First-principles data

r2SCAN+rVV10 predicts that Y-doped rocksalt Al0.83Sc0.17N with 4.17% of the cation sites substituted (zero pressure, one Al38Sc8Y2N48 SQS) has a cell volume divided by the number of cation sites of 18.19 Å³.
r2SCAN+rVV10 predicts that Ta,N-codoped polar orthorhombic HfO2 (Pca2₁) with Ta on 12.5% of cation sites and N on 6.25% of anion sites (zero stress, one Hf28Ta4O60N4 SQS supercell, coherent switching path through the t-phase) (remark: the tetragonal structure is distorted) has an average volume per cation in the transition-state structure of 33.34 Å³ and a theoretical band gap (at the transition state) of 3.56 eV.
r2SCAN+rVV10 predicts that t-HfO2:Mg (P42/nmc) with 3.12% Mg on the cation sublattice and 1.56% charge-compensating V_O on the O sublattice (coherent with the (001) plane of the polar phase at 0% biaxial strain, in its own most stable orientation, one SQS supercell (Hf31MgO63)) (remark: the tetragonal cell is distorted, and is tetragonal only on average) has a cell volume divided by the number of cation sites of 33.22 Å³ and a σ∥ (mean in-plane stress, tensile positive) of 0.4 GPa.
r2SCAN+rVV10 predicts that polar orthorhombic (Pca21) HfO2 with Er on 12.5% of the cation sites and compensating vacancies on 3.12% of the O sites (stress-free, one quasi-random Hf28Er4O62 cell) has a cell volume divided by the number of cation sites of 33.79 Å³ and a mean polar off-site displacement of the anion sublattice from fluorite of 0.242 angstrom.
r2SCAN+rVV10 gives zinc blende ZnO with Sr on 8.33% of the cation sites (stress-free, one quasi-random Zn44Sr4O48 cell) a cell volume divided by the number of cation sites of 24.43 Å³.
r2SCAN+rVV10 gives h-GaN (layers fixed flat) with 33.3% Sc on the cation sublattice in fully substituted c-axis columns (variable-cell relaxation to zero stress, Ga32Sc16N48 supercell) a cell volume divided by the number of cation sites of 23.41 Å³ and a ratio of the c to the a lattice parameter of 1.314.
r2SCAN+rVV10 gives the antipolar Pbca polymorph of ZrO2 co-substituted with aluminum (12.5% of metal sites) and germanium (6.25% of metal sites) and compensated by oxygen vacancies (3.12% of oxygen sites) (zero pressure, one Zr26Al4Ge2O62 SQS) a cell volume divided by the number of cation sites of 32.91 Å³.
r2SCAN+rVV10 predicts that cerium-doped HfO2 in the polar Pca2_1 phase, Ce on 37.5% of cation sites (0 GPa, one Hf20Ce12O64 quasirandom supercell, spatially uniform +P to −P switching, cross-plane oxygen motion through Pbcm) (remark: the polar phase is strongly distorted) has an average volume per cation in the transition-state structure of 35.45 Å³ and a theoretical band gap (at the transition state) of 1.86 eV.
r2SCAN+rVV10 predicts that germanium-doped Hf0.5Zr0.5O2 in the polar Pca2_1 phase, Ge on 6.25% of cation sites ((001) film, +1% biaxial strain, Hf15Zr15Ge2O64 SQS cell, homogeneous polarization switching via the tetragonal phase) (remark: the tetragonal structure is distorted) has an average volume per cation in the transition-state structure of 34.01 Å³ and a theoretical band gap (at the transition state) of 4.61 eV.
r2SCAN+rVV10 predicts that wurtzite AlN with Ca on 8.33% of the cation sites and Ti on 8.33% of the cation sites ((0001) film at +3% biaxial strain, one quasi-random Al40Ca4Ti4N48 cell) has a cell volume divided by the number of cation sites of 22.71 Å³, a ratio of the c to the a lattice parameter of 1.493, an average internal structural parameter u of 0.3968 and a σ∥ (mean in-plane stress, tensile positive) of 10.2 GPa.
r2SCAN+rVV10 predicts that Ca/Ge co-doped zinc-blende AlN (12.5% Ca and 12.5% Ge, as fractions of cation sites) (zero pressure, one Al36Ca6Ge6N48 SQS) has a cell volume divided by the number of cation sites of 22.42 Å³.
r2SCAN+rVV10 gives La,F-codoped polar orthorhombic Hf0.5Zr0.5O2 (Pca2₁) with La on 6.25% of cation sites and F on 3.12% of anion sites (0 GPa, one Hf15Zr15La2O62F2 quasirandom supercell, spatially uniform +P to −P switching, cross-plane oxygen motion through Pbcm) an average volume per cation in the transition-state structure of 33.67 Å³ and a theoretical band gap (at the transition state) of 4.50 eV.
r2SCAN+rVV10 predicts that Pca2₁ Hf0.5Zr0.5O2 with 12.5% Yb on cation sites, compensated by vacancies on 3.12% of O sites (0 GPa, one Hf14Zr14Yb4O62 quasirandom supercell, spatially uniform +P to −P switching, cross-plane oxygen motion through Pbcm) (remark: 4f levels left out) has an average volume per cation in the transition-state structure of 33.55 Å³ and a theoretical band gap (at the transition state) of 3.71 eV.
r2SCAN+rVV10 gives boron-doped Ga0.75Sc0.25N, hexagonal BN-like polymorph with planarity enforced, 4.17% cation-site doping (zero pressure, one Ga34Sc12B2N48 SQS) a cell volume divided by the number of cation sites of 22.90 Å³ and a ratio of the c to the a lattice parameter of 1.391.
r2SCAN+rVV10 predicts that wurtzite Al0.75Sc0.25N with La on 8.33% of the cation sites ((0001) film at -2% biaxial strain, one quasi-random Al32Sc12La4N48 cell) has a cell volume divided by the number of cation sites of 23.40 Å³, a ratio of the c to the a lattice parameter of 1.610, an average internal structural parameter u of 0.3844 and a σ∥ (mean in-plane stress, tensile positive) of -6.3 GPa.
r2SCAN+rVV10 predicts that Sc-substituted m-phase ZrO2 (P21/c) with a Sc cation fraction of 6.25% and a compensating O-vacancy fraction of 1.56% (coherent with the (111) plane of the polar phase at +2% biaxial strain, in its own most stable orientation, one SQS supercell (Zr30Sc2O63)) has a cell volume divided by the number of cation sites of 33.97 Å³ and a σ∥ (mean in-plane stress, tensile positive) of -1.6 GPa.
r2SCAN+rVV10 predicts that t-Hf0.5Zr0.5O2:Zn (P42/nmc) with 3.12% Zn on the cation sublattice and 1.56% charge-compensating V_O on the O sublattice (coherent with the (111) plane of the polar phase at -2% biaxial strain, in its own most stable orientation, one SQS supercell (Zr16Hf15ZnO63)) (remark: the tetragonal cell is distorted, and is tetragonal only on average) has a cell volume divided by the number of cation sites of 33.54 Å³ and a σ∥ (mean in-plane stress, tensile positive) of -1.3 GPa.
r2SCAN+rVV10 predicts that titanium-doped HfO2 in the polar Pca2_1 phase, Ti on 6.25% of cation sites ((111)-oriented film at -3% biaxial strain, single Hf30Ti2O64 special quasirandom structure) has a cell volume divided by the number of cation sites of 31.64 Å³, a mean polar off-site displacement of the anion sublattice from fluorite of 0.309 angstrom and a σ∥ (mean in-plane stress, tensile positive) of -14.2 GPa.
r2SCAN+rVV10 predicts that polar orthorhombic (Pca21) HfO2 ((101) orientation, -1% biaxial strain, uniform P reversal, polar ↔ spacer layer exchange) has an average volume per cation in the transition-state structure of 34.37 Å³ and a theoretical band gap (at the transition state) of 5.28 eV.
r2SCAN+rVV10 predicts that tetragonal ZrO2 in P42/nmc with Al at 6.25% of the cation sites, compensating O vacancies at 1.56% and non-compensating O vacancies at 1.56% of the O sites (zero pressure, one Zr30Al2O62 SQS) has a cell volume divided by the number of cation sites of 33.13 Å³.
r2SCAN+rVV10 gives HfO2 in the polar orthorhombic Pca2_1 structure doped with Si at 6.25% of cation sites and containing uncompensated O vacancies at 1.56% of O sites (zero pressure, one Hf30Si2O63 SQS) a cell volume divided by the number of cation sites of 32.71 Å³ and a mean polar off-site displacement of the anion sublattice from fluorite of 0.241 angstrom.
r2SCAN+rVV10 predicts that HfO2 in the polar orthorhombic Pca2_1 structure with La replacing 3.12% and Sc replacing 3.12% of the cations, charge-balanced by vacancies on 1.56% of the O sites (0 GPa, one Hf30LaScO63 quasirandom supercell, spatially uniform +P to −P switching, cross-plane oxygen motion through Pbcm) has an average volume per cation in the transition-state structure of 32.66 Å³ and a theoretical band gap (at the transition state) of 3.91 eV.
r2SCAN+rVV10 gives yttrium-doped Al0.67Sc0.33N, hexagonal BN-like polymorph with planarity enforced, 8.33% cation-site doping (epitaxially strained to the (0001) plane of the wurtzite phase at +3% biaxial strain, single Al28Sc16Y4N48 SQS) a cell volume divided by the number of cation sites of 22.58 Å³, a ratio of the c to the a lattice parameter of 1.296 and a σ∥ (mean in-plane stress, tensile positive) of -7.1 GPa.
r2SCAN+rVV10 predicts that layered hexagonal phase of AlN containing magnesium at 16.7% and zirconium at 16.7% of the cation sites, constrained to stay flat (zero pressure, one Al32Mg8Zr8N48 SQS) has a cell volume divided by the number of cation sites of 21.74 Å³ and a ratio of the c to the a lattice parameter of 1.261.
r2SCAN+rVV10 gives polar orthorhombic (Pca21) HfO2 with Y on 6.25% of the cation sites and Ta on 6.25% of the cation sites (stress-free, one quasi-random Hf28Y2Ta2O64 cell, uniform polarization reversal with oxygen crossing the cation planes, through Pbcm) an average volume per cation in the transition-state structure of 32.53 Å³ and a theoretical band gap (at the transition state) of 4.26 eV.
r2SCAN+rVV10 predicts that erbium-doped wurtzite GaN (16.7% of cation sites) (zero pressure, one Ga40Er8N48 SQS) has a cell volume divided by the number of cation sites of 24.38 Å³, a ratio of the c to the a lattice parameter of 1.599 and an average internal structural parameter u of 0.3817.
r2SCAN+rVV10 predicts that B-doped rocksalt Al0.75Sc0.25N with 8.33% of the cation sites substituted (zero pressure, one Al32Sc12B4N48 SQS) has a cell volume divided by the number of cation sites of 18.27 Å³.
r2SCAN+rVV10 gives Pca2₁ HfO2 with 3.12% Ca on cation sites, compensated by vacancies on 1.56% of O sites ((111) film, -1% biaxial strain, Hf31CaO63 SQS cell, homogeneous polarization switching via the tetragonal phase) an average volume per cation in the transition-state structure of 33.04 Å³ and a theoretical band gap (at the transition state) of 4.43 eV.
r2SCAN+rVV10 gives layered hexagonal phase of AlN containing magnesium at 16.7% and tantalum at 8.33% of the cation sites, constrained to stay flat (epitaxially strained to the (0001) plane of the wurtzite phase at -2% biaxial strain, single Al36Mg8Ta4N48 SQS) a cell volume divided by the number of cation sites of 19.13 Å³, a ratio of the c to the a lattice parameter of 1.460 and a σ∥ (mean in-plane stress, tensile positive) of -44.5 GPa.
r2SCAN+rVV10 gives Ce-doped monoclinic ZrO2 (P21/c) with 6.25% of cation sites substituted (coherent with the (111) plane of the polar phase at +3% biaxial strain, in its own most stable orientation, one SQS supercell (Zr30Ce2O64)) a cell volume divided by the number of cation sites of 34.87 Å³ and a σ∥ (mean in-plane stress, tensile positive) of 1.1 GPa.
r2SCAN+rVV10 gives Gd-doped zinc-blende Ga0.75Sc0.25N (4.17% of cations replaced) (zero pressure, one Ga34Sc12Gd2N48 SQS) a cell volume divided by the number of cation sites of 24.61 Å³.
r2SCAN+rVV10 predicts that Pca2₁ Hf0.5Zr0.5O2 with 6.25% Gd on cation sites, compensated by vacancies on 1.56% of O sites (zero stress, one Hf15Zr15Gd2O63 SQS supercell, coherent switching path through the t-phase) (remark: the tetragonal structure is distorted; 4f levels left out) has an average volume per cation in the transition-state structure of 33.95 Å³ and a theoretical band gap (at the transition state) of 4.15 eV.